| Crystal | Case | Theory | Remark | Bond dissociation energy at 0 K [eV] |
|---|---|---|---|---|
| the gas-phase dissociation HfEt → Hf + C2H5 | - | ωB97M-V//ωB97X-D3(BJ) | not checked against measurements; an atom's spin-orbit lowering may be too small | 2.71 |
| dissociation of BBr2I into BBr2 and I in the gas phase | - | r2SCAN-D4//ωB97X-D3(BJ) | not checked against measurements | 3.26 |
| the gas-phase dissociation Sc(SiH3)3 → Sc(SiH3)2 + SiH3 | - | B2GP-PLYP-D3(BJ)//ωB97X-D3(BJ) | not checked against measurements | 2.30 |
| gas-phase dissociation SnCl3(NHMe) → SnCl3 + NHMe | - | PBE0-D3(BJ)//ωB97X-D3(BJ) | not checked against measurements | 2.57 |
| gas-phase dissociation SiH2(OMe) → SiH(OMe) + H | - | r2SCAN-D4//ωB97X-D3(BJ) | not checked against measurements | 2.55 |
| gas-phase dissociation SiCl4(PMe3) → SiCl3(PMe3) + Cl | - | B2GP-PLYP-D3(BJ)//ωB97X-D3(BJ) | not checked against measurements | 4.14 |
| gas-phase dissociation (SiMe2OMe)2O → CH3OSi(CH3)OSi(CH3)2OCH3 + CH3 | parent molecule: 1,3-dimethoxytetramethyldisiloxane | PBE0-D3(BJ)//ωB97X-D3(BJ) | not checked against measurements | 3.91 |
| dissociation of CBrI3 into CI3 and Br in the gas phase | - | PBE0-D3(BJ)//ωB97X-D3(BJ) | not checked against measurements | 2.09 |
| dissociation of InCl(OH2) into In(OH2) and Cl in the gas phase | - | PBE0-D3(BJ)//ωB97X-D3(BJ) | not checked against measurements | 4.59 |
| gas-phase dissociation NbMe2 → NbMe + CH3 | - | PBE0-D3(BJ)//ωB97X-D3(BJ) | not checked against measurements | 2.73 |
| the gas-phase dissociation SeCl(NCO) → SeCl + NCO | - | ωB97M-V//ωB97X-D3(BJ) | not checked against measurements | 2.43 |
| cleavage of the CF3SO2–OH bond in gas-phase CF3SO3H | parent molecule: trifluoromethanesulfonic acid | B2GP-PLYP-D3(BJ)//ωB97X-D3(BJ) | not checked against measurements | 3.64 |
| dissociation of GeCl2Br into GeClBr and Cl in the gas phase | - | r2SCAN-D4//ωB97X-D3(BJ) | not checked against measurements | 2.17 |
| dissociation of GeO(OH)2 into Ge(OH)2 and O in the gas phase | - | r2SCAN-D4//ωB97X-D3(BJ) | not checked against measurements | 3.59 |
| cleavage of the Ru(CO)3–CO bond in gas-phase Ru(CO)4 | - | r2SCAN-D4//ωB97X-D3(BJ) | not checked against measurements | 1.88 |
| gas-phase dissociation SiMeCl → SiMe + Cl | - | B2GP-PLYP-D3(BJ)//ωB97X-D3(BJ) | not checked against measurements | 4.48 |
| gas-phase dissociation ZrCpMe → ZrCp + CH3 | - | PBE0-D3(BJ)//ωB97X-D3(BJ) | not checked against measurements; a ground state's spin is unsure | 2.92 |
| the gas-phase dissociation Ti(SiH3)4 → Ti(SiH3)3 + SiH3 | - | CCSD(T)//ωB97X-D3(BJ) | not checked against measurements | 1.88 |
| gas-phase dissociation AlMe2(iPr) → AlMe2 + iPr | - | r2SCAN-D4//ωB97X-D3(BJ) | not checked against measurements | 2.72 |
| gas-phase dissociation AsMe2(iPr) → AsMe2 + iPr | - | ωB97M-V//ωB97X-D3(BJ) | not checked against measurements | 2.52 |
| dissociation of RhCl2(NH2) into RhCl(NH2) and Cl in the gas phase | - | PBE0-D3(BJ)//ωB97X-D3(BJ) | not checked against measurements; a ground state's spin is unsure | 2.88 |
| gas-phase dissociation BCl(NMe2) → B(NMe2) + Cl | - | r2SCAN-D4//ωB97X-D3(BJ) | not checked against measurements | 4.15 |
| cleavage of the MoO–OH bond in gas-phase MoO(OH) | - | PBE0-D3(BJ)//ωB97X-D3(BJ) | not checked against measurements | 4.82 |
| gas-phase dissociation PMe2(SMe) → PMe(SMe) + CH3 | - | B2GP-PLYP-D3(BJ)//ωB97X-D3(BJ) | not checked against measurements | 2.80 |